* ruthenium aluminide (Pm-3m), Cl atom adsorption on the (110) surface, (5 4 -1) vicinal without reconstruction, 10.9 Å wide terraces separated by steps running along [1-11], Cl–Cl spacing 10.3 Å parallel to the steps: r2SCAN+rVV10 on rescaled PBEsol geometries (remark: this method missed its lab check; run without spin, though a magnetic state may lie lower) energetic preference for the best step site over the best terrace site (positive for accumulation at steps) 0.30 eV, change in step formation energy per unit length when Cl moves from a terrace site to a step site -29 meV/Å, log₁₀(θ$_{step}$/θ$_{terrace}$) for the most favorable step and terrace sites in the dilute Boltzmann limit at 25 °C 5.0, log₁₀(θ$_{step}$/θ$_{terrace}$) for the most favorable step and terrace sites in the dilute Boltzmann limit at 200 °C 3.2, log₁₀(θ$_{step}$/θ$_{terrace}$) for the most favorable step and terrace sites in the dilute Boltzmann limit at 400 °C 2.2